Simulation summary

Sr4As (Pm-3m); r2SCAN+rVV10; reflectance at 450 nm 38 %; reflectance at 550 nm 35 %; reflectance at 633 nm 32 %; reflectance at 650 nm 33 %